Simulation summary

Task: estimate the LDA result for 4H-ZnS (initially P63mc) (remark: doubtful: it includes the strain energy of another functional's geometry).
Answer: energy relative to the Cm phase 0.39 meV atom⁻¹

Task: estimate the TPSS result for SiGe in P6_3/mmc (remark: doubtful: it includes the strain energy of another functional's geometry).
Answer: energy relative to the Cm phase 317.8 meV atom⁻¹

Task: estimate the SevenNet-0 (machine-learned potential) result for B2 CoAl in Pm-3m.
Answer: energy relative to the Cm phase -167.2 meV atom⁻¹

Q: What does PBEsol give for 2H-GeC (remark: doubtful: it includes the strain energy of another functional's geometry)?
A: The energy relative to the Cm phase is -302.0 meV atom⁻¹.

Task: estimate the PET-MAD-S 1.6 (machine-learned potential) result for Ag3In in P-6m2.
Answer: energy relative to the Cm phase 30.97 meV atom⁻¹

Q: What does SevenNet-0 (machine-learned potential) give for MgZnO2 in R-3m?
A: The energy relative to the Cm phase is 34.64 meV atom⁻¹.

Q: What does rSCAN give for GaAl in R-3m (remark: doubtful: it includes the strain energy of another functional's geometry)?
A: The energy relative to the Cm phase is 0.01 meV atom⁻¹.

Task: estimate the RPBE result for Cd4SeTe3 in Pmm2 (remark: doubtful: it includes the strain energy of another functional's geometry).
Answer: energy relative to the Cm phase -5.40 meV atom⁻¹

Task: estimate the GFN1-xTB (tight binding) result for SnSi2 in P6/mmm (remark: doubtful: it relaxed to a cell whose proportions differ from the given one's by over 8%).
Answer: energy relative to the Cm phase 143.1 meV atom⁻¹

Q: What does revPBE give for Pb2ZrHfO6 in R3m (remark: doubtful: it includes the strain energy of another functional's geometry)?
A: The energy relative to the Cm phase is 0.46 meV atom⁻¹.

Q: What does r2SCAN give for SiSn in F-43m?
A: The energy relative to the Cm phase is 19.60 meV atom⁻¹.

Task: estimate the PBEsol result for MgCdTe2 in I-42d.
Answer: energy relative to the Cm phase -2.10 meV atom⁻¹

Task: estimate the MACE-MPA-0 (machine-learned potential) result for BAlN2 in P3m1.
Answer: energy relative to the Cm phase 32.85 meV atom⁻¹

Task: estimate the PBE+D3(BJ) result for kawazulite (Bi2SeTe2).
Answer: energy relative to the Cm phase -93.54 meV atom⁻¹

Q: What does non-SCC DFTB (tight binding) give for high quartz (SiO2)?
A: The energy relative to the Cm phase is 2.65 meV atom⁻¹.

Q: What does PBE+D3 give for 2H-SiC (remark: doubtful: it includes the strain energy of another functional's geometry)?
A: The energy relative to the Cm phase is -854.2 meV atom⁻¹.

Q: What does PBE give for ZnSiO3 in Ibam (remark: doubtful: it includes the strain energy of another functional's geometry)?
A: The energy relative to the Cm phase is -284.9 meV atom⁻¹.

Q: What does LDA+U give for Pb2ZrTiO6 in R3m (remark: doubtful: it includes the strain energy of another functional's geometry)?
A: The energy relative to the Cm phase is -22.12 meV atom⁻¹.